| formula | space group | theory | result |
|---|---|---|---|
| monoclinic Li₄AlRhO₆ | C2 | r²SCAN | net spin moment 0.17 Bohr magnetons per atom |
| triclinic Ca₁₃Mg₂ | P1̄ | r²SCAN | calculated energy band gap 0.00 eV |
| KLiAl2Cl8 | R-3 | r2SCAN+rVV10 shifted to the HSE06 gap | ordinary index no at 589 nm (E ⊥ c) 1.69; refractive index for 589 nm light polarised parallel to the c-axis 1.68 |
| Ti2Cr4Si3C3 | C2/c | r²SCAN | plasma frequency 2.59 eV; rms Fermi velocity ⟨v_F²⟩^(1/2) 2.45 ×10⁵ m/s; product of resistivity and mean free path 19.9 ×10⁻¹⁶ Ω m²; ωp,min 1.90 eV; ħω_p (max) 2.97 eV; ρλ product along the best axis 15.7 ×10⁻¹⁶ Ω m² |
| Na2SrBiH | P4/mmm | r2SCAN+rVV10 | electron effective mass in the ab plane 0.44 m0; electron mass parallel to the c-axis 0.38 m0 |
| monoclinic VFe₄Ir | C2/m | r²SCAN | logarithmic volume derivative of the magnetic moment 0.88; hydrostatic bulk modulus 186 GPa |
| orthorhombic Nb₅Ru₆Sn | Immm | r²SCAN | C_abs/V of a small sphere in water (400–700 nm) 7.3 μm²/μm³; C_abs/V of a small sphere in water (700–1350 nm) 2.9 μm²/μm³ |
| monoclinic CsAuPSeS₂ | C2/m | r2SCAN+rVV10 | per-atom electron population of the occupied Cs(5p) states 6.0; centroid of the occupied Cs 5p PDOS (E_VBM = 0) -7.47 eV; per-atom electron population of the occupied Au(5d) states 9.6; centroid of the occupied Au 5d PDOS (E_VBM = 0) -3.07 eV; per-atom electron population of the occupied P(3p) states 3.0; per-atom electron population of the occupied Se(4p) states 4.6 |
| hexagonal Co₄Ni₃ | P6₃/m | r²SCAN | product of resistivity and electron mean free path along the least favourable axis 10.1 ×10⁻¹⁶ Ω m²; transport spin polarization Pt 86 % |
| Ta3Nb4Sn | P4/mmm | r²SCAN | interband contribution to ε2 at 3 eV 17; interband contribution to ε2 at 5 eV 15 |
| C9H14CdKN3O10 | P-1 | r2SCAN+rVV10 | cell volume per atom 9.4 Å^3/atom |
| orthorhombic TiNi₂B₄ | Immm | r²SCAN | average QTAIM charge of Ti 1.54 e; average QTAIM charge of Ni 0.23 e; average QTAIM charge of B -0.50 e |
| tetragonal CaBeAsF | P4/nmm | r2SCAN shifted to the HSE06 gap | ordinary index no at 589 nm (E ⊥ c) 2.89; refractive index for 589 nm light polarised parallel to the c-axis 2.55 |
| monoclinic ThCN | C2/m | r²SCAN | cell volume per atom 17.0 Å^3/atom |
| AgTaF6 | P42/mcm | r²SCAN | ΔHf -2.97 eV per atom |
| monoclinic Ca₃Au₄In₇ | C2/m | r²SCAN | average QTAIM charge of Ca 1.43 e; average QTAIM charge of Au -1.29 e; average QTAIM charge of In 0.13 e |
| orthorhombic Sr₆AsS₄ | Cmcm | r2SCAN+rVV10 | per-atom electron population of the occupied As(4s) states 1.8; mean energy of the filled arsenic 4s states measured from the Fermi level -10.34 eV; per-atom electron population of the occupied As(4p) states 4.9; mean energy of the filled arsenic 4p states measured from the Fermi level -2.28 eV; per-atom electron population of the occupied S(3p) states 5.4; mean energy of the filled sulfur 3p states measured from the Fermi level -4.16 eV |
| La2MgAlTe5 | Cmc21 | r2SCAN+rVV10 | mean Bader atomic volume of lanthanum 24.2 Å³; mean Bader atomic volume of magnesium 6.9 Å³; mean Bader atomic volume of aluminum 8.5 Å³; mean Bader atomic volume of tellurium 41.9 Å³ |
| orthorhombic Rb₂CuGeCl₅ | Cmc2₁ | r2SCAN+rVV10 | hole effective mass along the a axis 1.0 m0; mh* along c 7.2 m0 |
| MgFeRhPt | F-43m | r²SCAN | mean Bader atomic volume of magnesium 4.8 Å³; mean Bader atomic volume of iron 10.7 Å³; mean Bader atomic volume of rhodium 19.1 Å³; mean Bader atomic volume of platinum 22.6 Å³ |
| tetragonal NiRhSi | P4/nmm | r²SCAN | per-atom electron population of the occupied Ni(3d) states 8.9; mean energy of the filled nickel 3d states measured from the Fermi level -2.16 eV; per-atom electron population of the occupied Rh(4d) states 8.5; mean energy of the filled rhodium 4d states measured from the Fermi level -2.58 eV; per-atom electron population of the occupied Si(3p) states 2.8; mean energy of the filled silicon 3p states measured from the Fermi level -4.51 eV |
| cubic Rb₄CdPu₃O₁₂ | Im3̄m | r2SCAN+U | ΔHf -2.38 eV per atom |
| hexagonal RbLuSe₂ | P6₃/mmc | HSE06 | calculated Eg (direct) 3.62 eV; calculated band gap including spin-orbit coupling 2.64 eV; calculated lowest direct bandgap including spin-orbit interaction 3.45 eV |
| monoclinic (NH₄)₂Pt(C₂O₄)₂·2H₂O | P2₁/c | r2SCAN+rVV10 | average QTAIM charge of N -1.20 e; average QTAIM charge of H 0.54 e; average QTAIM charge of Pt 0.94 e; average QTAIM charge of C 1.73 e; average QTAIM charge of O -1.20 e |